First-principles data

Compound & Case & Method & Remark & Result \\
\hline
In-Zn-O in the amorphous phase (In:Zn at. ratio 1:5) & O atom (neighbours Zn at 1.94 Å (which has 4 O), Zn at 1.94 Å (4 O), In at 2.06 Å (5 O)), defect-free, quenched sample 6 & r2SCAN ΔSCF & not checked against measurements; a learned potential made the glass & O 1s chemical shift in binding energy, referenced to the average of all O sites in the defect-free film -0.20 eV \\
the gas-phase protolysis SiCl(CH3)3 + HI → SiClI(CH3)2 + CH4 & - & CCSD(T)//ωB97X-D3(BJ) & the same calculation in ωB97M-V missed its lab check on activation energies; its basis overbinds saddles with such heavy atoms, so the barrier is probably too low & 298 K activation enthalpy for the singlet channel measured from the separated-reactant asymptote 154.0 kJ/mol \\
Ru diffusion along the Σ5 (310)[001] symmetric tilt grain boundary in fcc Rh & - & RPBE & the same calculation in r2SCAN missed its lab check & relative stability of substitutional Ru (energy above the lowest-energy Ru state there) 0.00 eV; ΔE(Ru_Rh–V_Rh) vs. the lowest-energy Ru configuration there 1.30 eV; energy of interstitial or interstitialcy Ru above the most favourable Ru configuration there 1.03 eV \\
bare InP film surface, (110) orientation & reaction H2 → H* + H* (dissociative adsorption), 1.47 nm² cell & RPBE//r2SCAN+rVV10 & not checked against measurements & pre-reaction adsorption energy, negative when bound 0.05 eV; E(product) − E(separated reactants) 0.48 eV; E_rxn at the most stable site found (product vs. separated reactants) -0.01 eV \\